First-principles data

Compound	Case	Method	Remark	Result
reaction AlH2(iPr-amd)* → AlH(iPr-amd)* + H* on Al/Cu-terminated θ-CuAl2(101)	iPr-amd: N,N'-diisopropylacetamidinate	harmonic transition-state theory on optB88-vdW//rev-vdW-DF2	the same calculation in rev-vdW-DF2 missed its lab check on barriers	log10 k_fwd (s⁻¹) at 200 °C 11.5; log10 k_fwd (s⁻¹) at 300 °C 11.8; log10 k_fwd (s⁻¹) at 400 °C 12.1; 300 °C reverse rate constant per site at unit coverages, log10(k/s⁻¹) 8.1; log10 of the reaction probability per incident gas molecule at 300 °C 0.0
H transfer from adsorbed SiH₃N(CH₃)₂ to the surface, leaving adsorbed SiH₂N(CH₃)₂, on Si-terminated C54-TiSi₂(111) already bearing 4.4 CH₃CH(CH₃)O per square nanometer	1.36 nm² of surface per periodic cell	harmonic transition-state theory on r²SCAN+rVV10//rev-vdW-DF2	the same calculation in rev-vdW-DF2 missed its lab check on clean surfaces' barriers; the surface itself rearranges; the layer rearranges into a lower form than its reference; an adsorbed state may be short-lived; it may split as it lands; the layer has a lower arrangement that the search missed; counts from the reactant's rearranged layer; the top may be too high, as its layer is in a higher form than the reactant's; the search may have missed a lower arrangement of the layer; may be too fast, as any rise to the separated fragments isn't counted	log10 k_fwd (s⁻¹) at 200 °C -6.4; log10 k_fwd (s⁻¹) at 300 °C -3.4; log10 k_fwd (s⁻¹) at 400 °C -1.3
reaction Rh(EtCp)(CO)2* → Rh(EtCp)(CO)* + CO* on Rh(111) precovered with 5.7 NH per nm²	1.57 nm² of surface per periodic cell	harmonic transition-state theory on rev-vdW-DF2	this method missed its lab check on clean surfaces' barriers; may be too fast, as any rise to the separated fragments isn't counted	log10 k_fwd (s⁻¹) at 200 °C 10.9; log10 k_fwd (s⁻¹) at 300 °C 11.3; log10 k_fwd (s⁻¹) at 400 °C 11.5; log10 γ (reaction probability per gas-phase collision with the surface, no blocking by the layer, 300 °C) 0.0
surface reaction BOC(CH₃)(CHC(CH₃)(O))(ads) → acac(ads) + B(ads) on Mo(111)	acac: acetylacetonate	harmonic transition-state theory on rev-vdW-DF2	this method missed its lab check on barriers	log10 k_fwd (s⁻¹) at 200 °C 4.0; log10 k_fwd (s⁻¹) at 300 °C 5.6; log10 k_fwd (s⁻¹) at 400 °C 6.6; 300 °C reverse rate constant per site at unit coverages, log10(k/s⁻¹) 3.7
elementary step Hf(N(CH₃)₂)4(NH₂)* → Hf(N(CH₃)₂)4* + NH₂* on the Hf/N-terminated HfN(100) surface	-	harmonic transition-state theory on optB88-vdW//rev-vdW-DF2	the same calculation in rev-vdW-DF2 missed its lab check on barriers	log10 k_fwd (s⁻¹) at 200 °C 2.6; log10 k_fwd (s⁻¹) at 300 °C 4.5; log10 k_fwd (s⁻¹) at 400 °C 5.8; 300 °C reverse rate constant per site at unit coverages, log10(k/s⁻¹) 9.1
reaction Ru(EtCp)(dmpd)* → Ru(CH3C(CH)CHC(CH2)CH3)(EtCp)* + H* on Ru(10-15) precovered with 1.2 dmpd per nm²	1.69 nm² cell, dmpd: 2,4-dimethylpentadienyl	harmonic transition-state theory on rev-vdW-DF2	this method missed its lab check on clean surfaces' barriers; may be too fast, as any rise to the separated fragments isn't counted	log10 k_fwd (s⁻¹) at 200 °C 12.1; log10 k_fwd (s⁻¹) at 300 °C 12.4; log10 k_fwd (s⁻¹) at 400 °C 12.6; log10 γ (reaction probability per gas-phase collision with the surface, no blocking by the layer, 300 °C) 0.0
elementary step O₂* → 2O* on the Ir(100) surface	-	harmonic transition-state theory on rev-vdW-DF2	this method missed its lab check on barriers; it probably has a faster way to split	log10 k_fwd (s⁻¹) at 200 °C 12.4; log10 k_fwd (s⁻¹) at 300 °C 12.5; log10 k_fwd (s⁻¹) at 400 °C 12.6; 300 °C reverse rate constant per site at unit coverages, log10(k/s⁻¹) -7.1; log10 of the reaction probability per incident gas molecule at 300 °C 0.0
the reaction SiH4* → SiH3* + H* on Ru/Si-terminated CsCl-type RuSi(110) precovered with 13.4 O per nm²	0.97 nm² cell	harmonic transition-state theory on r²SCAN+rVV10//rev-vdW-DF2	the same calculation in rev-vdW-DF2 missed its lab check on clean surfaces' barriers; the surface itself rearranges; the layer rearranges into a lower form than its reference; it may split as it lands; the layer has a lower arrangement that the search missed; counts from the reactant's rearranged layer; the top may be too high, as its layer is in a higher form than the reactant's; may include a further rebuilding of the surface; DFT didn't follow the whole path; an earlier saddle may be higher	log10 k_fwd (s⁻¹) at 200 °C 7.6; log10 k_fwd (s⁻¹) at 300 °C 8.2; log10 k_fwd (s⁻¹) at 400 °C 8.5
the reaction Al(EtCp)Cl* → AlCl* + (EtCp)* on Al/Ru-terminated RuAl(110)	-	harmonic transition-state theory on optB88-vdW//rev-vdW-DF2	the same calculation in rev-vdW-DF2 missed its lab check on barriers; an adsorbate's ring lies on the surface, and has nearly left its metal	log10 k_fwd (s⁻¹) at 200 °C 11.7; log10 k_fwd (s⁻¹) at 300 °C 11.9; log10 k_fwd (s⁻¹) at 400 °C 12.0
iodine transfer from adsorbed SiIOCH₃ to the Si-terminated HfSi(210) surface (b < c < a setting) to form adsorbed SiOCH₃	-	harmonic transition-state theory on r²SCAN+rVV10//rev-vdW-DF2	the same calculation in rev-vdW-DF2 missed its lab check on barriers	log10 k_fwd (s⁻¹) at 200 °C 11.3; log10 k_fwd (s⁻¹) at 300 °C 11.6; log10 k_fwd (s⁻¹) at 400 °C 11.8; 300 °C reverse rate constant per site at unit coverages, log10(k/s⁻¹) 11.5
elementary step MoO₂Br₂* → MoO₂Br* + Br* on Si-terminated MoSi₂(112) (tetragonal phase) at an initial Br* coverage of 6.5 nm⁻²	1.24 nm² of surface per periodic cell	harmonic transition-state theory on RPBE//rev-vdW-DF2	the surface itself rearranges; it may split as it lands; the layer has a lower arrangement that the search missed; no saddle, and the path may rise further; may be too fast, as any rise to the separated fragments isn't counted; the reactant is unbound in this method, so this means little	log10 k_fwd (s⁻¹) at 200 °C 5.3; log10 k_fwd (s⁻¹) at 300 °C 6.6; log10 k_fwd (s⁻¹) at 400 °C 7.5
reaction SiH₂Cl₂* → SiHCl₂* + H* on Si-terminated PtSi(011) (axes b < a < c) precovered with 17.7 Pt per nm²	1.58 nm² of surface per periodic cell	harmonic transition-state theory on optB88-vdW//rev-vdW-DF2	the same calculation in rev-vdW-DF2 missed its lab check on clean surfaces' barriers; an adsorbed state may be short-lived; it may split as it lands	log10 k_fwd (s⁻¹) at 200 °C 11.7; log10 k_fwd (s⁻¹) at 300 °C 11.8; log10 k_fwd (s⁻¹) at 400 °C 11.9
CHCHCCH* → C₂H₂* + CHC* on Al-terminated NiAl(100)	-	harmonic transition-state theory on RPBE//rev-vdW-DF2	-	log10 k_fwd (s⁻¹) at 200 °C -4.8; log10 k_fwd (s⁻¹) at 300 °C -1.6; log10 k_fwd (s⁻¹) at 400 °C 0.6; 300 °C reverse rate constant per site at unit coverages, log10(k/s⁻¹) 0.0
surface decomposition of SiICH₃* to SiCH₃* + I* on the Si termination of Mo₅Si₃(110)	-	harmonic transition-state theory on optB88-vdW//rev-vdW-DF2	the same calculation in rev-vdW-DF2 missed its lab check on barriers	log10 k_fwd (s⁻¹) at 200 °C 9.6; log10 k_fwd (s⁻¹) at 300 °C 10.1; log10 k_fwd (s⁻¹) at 400 °C 10.4; 300 °C reverse rate constant per site at unit coverages, log10(k/s⁻¹) 4.4
the reaction Sc(N(CH3)2)3* → Sc(CH3NCH2)(N(CH3)2)2* + H* on Al/Sc-terminated Al3Sc(111) precovered with 3.4 N(CH3)2 per nm²	2.03 nm² cell	harmonic transition-state theory on optB88-vdW//rev-vdW-DF2	the same calculation in rev-vdW-DF2 missed its lab check on clean surfaces' barriers; the layer rearranges into a higher form than its reference, and a lower one may exist; an adsorbed state may be short-lived; the surface itself rearranges; may be too fast, as any rise to the separated fragments isn't counted	log10 k_fwd (s⁻¹) at 200 °C 5.6; log10 k_fwd (s⁻¹) at 300 °C 6.8; log10 k_fwd (s⁻¹) at 400 °C 7.6
reaction ZrCp2Cl2* + AlH2* → ZrCp2Cl* + AlH2Cl* on Al-terminated D023-ZrAl3(110)	-	harmonic transition-state theory on optB88-vdW//rev-vdW-DF2	the same calculation in rev-vdW-DF2 missed its lab check on barriers; the path may rise further; only an estimate, as no saddle converged	log10 k_fwd (s⁻¹ per site, unit coverages) at 200 °C 10.3; log10 k_fwd (s⁻¹ per site, unit coverages) at 300 °C 10.7; log10 k_fwd (s⁻¹ per site, unit coverages) at 400 °C 10.9; 300 °C reverse rate constant per site at unit coverages, log10(k/s⁻¹) 5.3